First-principles data

rev-vdW-DF2 run on a bilayer of α-In2Se3-type Al2Se3 (fourfold side down) on α-In2Se3-type Al2Se3 (fourfold side up) in AcBbA BcCaB stacking, sites lettered from the bottom, anions in capitals (remark: not checked against measurements) finished: electrostatic potential jump from the vacuum below to the vacuum above = 3.7 mV, in-plane rigid-layer mode frequency = 13.2 cm-1, interlayer breathing mode frequency in the rigid-layer approximation = 26.0 cm-1, interlayer electrostatic potential difference (top minus bottom, averaged over each layer's atoms) = 0.9 mV
HSE06-D3(BJ) on r2SCAN+rVV10 geometries run on bilayer of ZrSSe (S-Zr-Se from the bottom) on GaSe in AbbA AbC stacking, site letters run upward, cations lowercase and anions uppercase, layers constrained to equal in-plane lattice constants (remark: not checked against measurements) finished: electrostatic potential jump from the vacuum below to the vacuum above = -153.5 mV
r2SCAN+rVV10 run on AbC AcB-stacked antiparallel bilayer ZnBr₂ of CdI₂ type, sites labeled bottom to top, uppercase for anions and lowercase for cations (remark: not checked against measurements) finished: electrostatic potential jump from the vacuum below to the vacuum above = 0.8 mV, interlayer electrostatic potential difference (top minus bottom, averaged over each layer's atoms) = 1.9 mV, interlayer charge transfer (electrons moved from the lower to the upper layer) = -0.09 ×10¹² cm⁻²
rev-vdW-DF2 run on vertically stacked bilayer of HfSSe over HfS₂ (HfSSe ordered Se-Hf-S from below) at the midway point between AbC AbC and AbC BcA stacking, site letters run upward, cations lowercase and anions uppercase, layers constrained to equal in-plane lattice constants (remark: not checked against measurements) finished: electrostatic potential jump from the vacuum below to the vacuum above = 17.1 mV
HSE06-D3(BJ) on r2SCAN+rVV10 geometries run on bilayer of ZrSSe (S-Zr-Se from the bottom) on HfSe₂ in AbC CaB stacking, site letters run upward, cations lowercase and anions uppercase, layers constrained to equal in-plane lattice constants (remark: not checked against measurements) finished: electrostatic potential jump from the vacuum below to the vacuum above = -78.9 mV
HSE06-D3(BJ) on r2SCAN+rVV10 geometries run on a 4-layer stack of WSi2N4 in AbBcBbA BcCaCcB CaAbAaC BcCaCcB stacking, sites lettered from the bottom, anions in capitals (remark: not checked against measurements) finished: electrostatic potential jump from the vacuum below to the vacuum above = 129.9 mV, OOP 2D polarization (positive when pointing up) = 1.15 pC/m
optB86b-vdW run on bilayer of GaSe-type GaInS2 (S-Ga-In-S from the bottom) on SnSe2 in AbC CaaC stacking, site letters run upward, cations lowercase and anions uppercase, layers constrained to equal in-plane lattice constants (remark: not checked against measurements) finished: electrostatic potential jump from the vacuum below to the vacuum above = -236.1 mV
HSE06-D3(BJ) on r2SCAN+rVV10 geometries run on bilayer of BiTeBr (Te-Bi-Br from the bottom) on BiTeBr (Br-Bi-Te from the bottom) in AcB CaB stacking, sites labeled bottom to top, uppercase for anions and lowercase for cations (remark: not checked against measurements) finished: electrostatic potential jump from the vacuum below to the vacuum above = -33.2 mV
HSE06-D3(BJ) on r2SCAN+rVV10 geometries run on bilayer of WSiGeN4 (N-Ge-N-W-N-Si-N from the bottom) on WSi2N4 midway between AbBcBbA BaAcAaB and AbBcBbA CbBaBbC stacking, site letters run upward, cations lowercase and anions uppercase, layers constrained to equal in-plane lattice constants (remark: not checked against measurements) finished: electrostatic potential jump from the vacuum below to the vacuum above = 572.3 mV
HSE06-D3(BJ) on r2SCAN+rVV10 geometries run on PtSSe on ZrS₂ with the S plane at the interface (S-Pt-Se upward), AbC CbA stacking, site letters run upward, cations lowercase and anions uppercase, layers constrained to equal in-plane lattice constants (remark: not checked against measurements) finished: electrostatic potential jump from the vacuum below to the vacuum above = 867.3 mV
optB86b-vdW run on an antiparallel bilayer of MgBr2 on SnSe2 in AbC AcB stacking, sites lettered from the bottom, anions in capitals, strained to a common lattice (remark: not checked against measurements) finished: electrostatic potential jump from the vacuum below to the vacuum above = 147.4 mV, in-plane rigid-layer mode frequency = 14.2 cm-1, interlayer breathing mode frequency in the rigid-layer approximation = 28.9 cm-1
optB86b-vdW run on bilayer of GaSe-type Ga2SSe (S-Ga-Ga-Se from the bottom) on SnS2 in AbC AbbA stacking, site letters run upward, cations lowercase and anions uppercase, layers constrained to equal in-plane lattice constants (remark: not checked against measurements) finished: electrostatic potential jump from the vacuum below to the vacuum above = 312.5 mV, in-plane rigid-layer mode frequency = 18.2 cm-1, interlayer breathing mode frequency in the rigid-layer approximation = 29.5 cm-1
rev-vdW-DF2 run on PtS₂-supported PtSSe layer (S-Pt-Se bottom to top) in AbC BcA registry, site letters run upward, cations lowercase and anions uppercase, layers constrained to equal in-plane lattice constants (remark: not checked against measurements) finished: electrostatic potential jump from the vacuum below to the vacuum above = 697.5 mV, in-plane rigid-layer mode frequency = 12.9 cm-1, interlayer breathing mode frequency in the rigid-layer approximation = 29.8 cm-1
HSE06-D3(BJ) on r2SCAN+rVV10 geometries run on 6-layer stack of BN in Ab Bc Ca Ab Ca Ab stacking, sites labeled bottom to top, uppercase for anions and lowercase for cations (remark: not checked against measurements) finished: electrostatic potential jump from the vacuum below to the vacuum above = 345.6 mV, OOP 2D polarization (positive when pointing up) = 3.06 pC/m
rev-vdW-DF2 run on bilayer of ZrSSe (S-Zr-Se from the bottom) on PtSe₂ in AbC BaC stacking, site letters run upward, cations lowercase and anions uppercase, layers constrained to equal in-plane lattice constants (remark: not checked against measurements) finished: electrostatic potential jump from the vacuum below to the vacuum above = -21.9 mV, in-plane rigid-layer mode frequency = 14.9 cm-1, interlayer breathing mode frequency in the rigid-layer approximation = 31.6 cm-1
HSE06-D3(BJ) on r2SCAN+rVV10 geometries run on bilayer of WSiGeN4 (N-Si-N-W-N-Ge-N from the bottom) on WSiGeN4 (N-Ge-N-W-N-Si-N from the bottom) in AbBcBbA BcCaCcB stacking, sites labeled bottom to top, uppercase for anions and lowercase for cations (remark: not checked against measurements) finished: electrostatic potential jump from the vacuum below to the vacuum above = 152.3 mV